Simulation summary

Formula & Space group & Functional & Result \\
\hline
barium platinum germanide BaPt₂Ge & #62 & r2SCAN meta-GGA & Bader partial charge averaged over Ba sites 1.34 e; Bader partial charge averaged over Pt sites -0.93 e; Bader partial charge averaged over Ge sites 0.51 e \\
Ca-Ag-Al compound Ca₃Ag₃Al₈ & #71 & r2SCAN meta-GGA & real part ε_1 of the complex permittivity for 633 nm light -3.5; ε_2 at 633 nm 26 \\